{"formula": "SrRhGa", "sg": "P4/nmm", "xc": "r²SCAN", "localized surface plasmon resonance quality factor −ε_1/ε_2 at 633 nm": 0.24, "solar energy absorption of an opaque layer [%]": 44, "VLT (10 nm film) [%]": 35, "hyperbolic window width [eV]": 0.00, "⟨ε_2^inter⟩ (800–2500 nm)": 36}
{"formula": "La-Y-Ni compound LaYNi", "sg": "P21/m, #11", "xc": "r²SCAN", "La 5d partial density of states at the Fermi level per eV per La atom": 0.85, "La 4f partial density of states at the Fermi level per eV per La atom": 0.12, "Y 4d partial density of states at the Fermi level per eV per Y atom": 0.86, "Ni 3d partial density of states at the Fermi level per eV per Ni atom": 0.21}
{"formula": "Ca3Au3Si", "sg": "C2/m", "xc": "r²SCAN", "bare plasma frequency ω_pl [eV]": 3.33, "v_F,rms [×10⁵ m/s]": 4.86, "resistivity–mean free path product (ρλ) [×10⁻¹⁶ Ω m²]": 23.1, "minimum plasma frequency [eV]": 1.85, "plasma frequency along the direction where it is highest [eV]": 3.97, "best-axis ρλ [×10⁻¹⁶ Ω m²]": 15.5}
{"formula": "C14H20O2S", "sg": "P1, #1", "xc": "r2SCAN+rVV10", "electron effective mass [mₑ]": 8.70}
{"formula": "potassium barium yttrium bromide (KBaYBr6)", "sg": "P-31c, #163", "xc": "r2SCAN+rVV10", "magnitude of the Ba quadrupole coupling constant [MHz]": 30.6, "highest nuclear quadrupole resonance frequency of barium [MHz]": 15.3, "EFG tensor eigenvalue V_zz for Y [×10²¹ V/m²]": 0.38, "asymmetry parameter η of the Y EFG tensor": 0.00, "EFG tensor eigenvalue V_zz for Br [×10²¹ V/m²]": 8.00, "asymmetry parameter η of the Br EFG tensor": 0.96}
{"formula": "Al(NH3)2I3", "sg": "C2/m, #12", "xc": "r2SCAN+rVV10", "valence-band separation E_v1 − E_v2 [eV]": 0.43}
{"formula": "Ba2CuO2F", "sg": "R-3m, #166", "xc": "r²SCAN", "electron effective mass [mₑ]": 1.10}
{"formula": "NbV2Ru3", "sg": "P4/mmm", "xc": "r²SCAN", "C_abs/V of a small sphere in water (400–700 nm) [μm²/μm³]": 6.4, "C_abs/V of a small sphere in water (700–1350 nm) [μm²/μm³]": 3.1}
{"formula": "copper magnesium oxide (CuMgO2)", "sg": "P21/m, #11", "xc": "r²SCAN", "ΔE_hull [meV per atom]": 67, "cohesive energy (E_coh) [eV/atom]": 4.63, "crystal density [g cm⁻³]": 5.03}
{"formula": "Pd-Cu-Zn compound PdCu6Zn", "sg": "P-6m2, #187", "xc": "r²SCAN", "CIE 1976 lightness": 86, "a*": -1, "b*": 5, "metric chroma C*_ab": 5}
{"formula": "YSc2Fe", "sg": "P4/mmm", "xc": "r2SCAN with spin–orbit coupling", "magnetization due to electron spin [T]": 0.09}
{"formula": "Ba-Au-Ga-Sn compound BaAu2GaSn", "sg": "I-4m2, #119", "xc": "r²SCAN", "interband imaginary permittivity ε″ at 0.5 eV": 50, "interband imaginary permittivity ε″ at 0.75 eV": 31, "interband imaginary permittivity ε″ at 1 eV": 27, "interband imaginary permittivity ε″ at 1.25 eV": 27, "interband imaginary permittivity ε″ at 1.5 eV": 18, "interband imaginary permittivity ε″ at 2 eV": 17}
{"formula": "barium copper manganese chloride (BaCu2MnCl8)", "sg": "C2/m, #12", "xc": "r2SCAN+U+rVV10", "calculated band gap [eV]": 0.15}
{"formula": "La8Ga2Sb", "sg": "C2/m", "xc": "r²SCAN", "magnitude of the Sb quadrupole coupling constant [MHz]": 63.9, "highest nuclear quadrupole resonance frequency of antimony [MHz]": 17.6}
{"formula": "KCuPO4", "sg": "Pbca", "xc": "r2SCAN+U", "occupation n_3p per K atom": 6.0, "K 3p-band center vs. VBM (occupied states) [eV]": -11.29, "occupation n_3d per Cu atom": 9.2, "Cu 3d-band center vs. VBM (occupied states) [eV]": -3.34, "occupation n_3p per P atom": 1.1, "P 3p-band center vs. VBM (occupied states) [eV]": -5.00}
{"formula": "Ir-Pd-Pt compound IrPdPt6", "sg": "P4/mmm, #123", "xc": "r²SCAN", "R(450 nm) [%]": 72, "R(550 nm) [%]": 76, "R(633 nm) [%]": 78, "R(650 nm) [%]": 78}
{"formula": "praseodymium aluminum germanide (Pr2Al3Ge4)", "sg": "Cmce, #64", "xc": "r²SCAN", "mean Bader charge on praseodymium atoms [e]": 1.44, "mean Bader charge on aluminum atoms [e]": 1.35, "mean Bader charge on germanium atoms [e]": -1.74}
{"formula": "K5Pb3As3", "sg": "Pnma", "xc": "r2SCAN+rVV10", "calculated minimum direct band gap [eV]": 1.10, "calculated band gap in the presence of spin-orbit coupling [eV]": 0.87}
{"formula": "yttrium cobalt fluoride (Y2CoF8)", "sg": "C2/m, #12", "xc": "HSE", "calculated band gap [eV]": 5.01}
{"formula": "yttrium gold silicide (Y3Au4Si4)", "sg": "Immm, #71", "xc": "r²SCAN", "bare plasma frequency ω_pl [eV]": 3.54, "v_F,rms [×10⁵ m/s]": 5.47, "resistivity–mean free path product (ρλ) [×10⁻¹⁶ Ω m²]": 23.0, "minimum plasma frequency [eV]": 2.10, "plasma frequency along the direction where it is highest [eV]": 4.18, "best-axis ρλ [×10⁻¹⁶ Ω m²]": 17.2}
{"formula": "strontium aluminum germanide (Sr2Al7Ge)", "sg": "P4mm, #99", "xc": "r²SCAN", "Sr 4d partial density of states at the Fermi level per eV per Sr atom": 0.32, "Al 3p partial density of states at the Fermi level per eV per Al atom": 0.21, "Ge 4s partial density of states at the Fermi level per eV per Ge atom": 0.14, "Ge 4p partial density of states at the Fermi level per eV per Ge atom": 0.14}
{"formula": "RbLiCoI4", "sg": "P21/m", "xc": "r2SCAN+U+rVV10", "EFG tensor eigenvalue V_zz for Rb [×10²¹ V/m²]": -1.13, "asymmetry parameter η of the Rb EFG tensor": 0.69, "magnitude of the Rb quadrupole coupling constant [MHz]": 3.66, "highest nuclear quadrupole resonance frequency of rubidium [MHz]": 1.97, "EFG tensor eigenvalue V_zz for Li [×10²¹ V/m²]": 0.031, "asymmetry parameter η of the Li EFG tensor": 0.97}
{"formula": "C3H5KO4", "sg": "P21/c", "xc": "r2SCAN+rVV10", "conduction-band density-of-states effective mass [mₑ]": 7.0, "effective conduction band density of states (300 K) [per cm³]": 4.6e+20, "energy separation between the two lowest conduction bands [eV]": 0.00, "effective mass of holes [mₑ]": 18, "hole DOS effective mass [mₑ]": 18, "effective density of states in the valence band at 300 K [per cm³]": 1.9e+21}
{"formula": "Mg-Ga-Al compound Mg5Ga12Al2", "sg": "C2/m, #12", "xc": "r²SCAN", "bulk resistivity times mean free path along the axis where the product is largest [×10⁻¹⁶ Ω m²]": 20.2}